Calculated properties

[rev-vdW-DF2] C₂H₅-precovered Mo(110) (3.6 C₂H₅ per nm²) with adsorbed MoO₂Br₂, slab area 1.12 × 10⁻¹⁴ cm² per cell (remark: the layer rearranges into a higher form than its reference, and a lower one may exist): shortest molybdenum-molybdenum bond from adsorbate to surface = 2.33 angstrom, minimum adsorbate–surface Br–Mo distance = 2.75 angstrom, minimum adsorbate–surface O–Mo distance = 2.04 angstrom, length of the longest Mo-Br bond within the adsorbed species = 2.68 angstrom, length of the longest Mo-O bond within the adsorbed species = 1.98 angstrom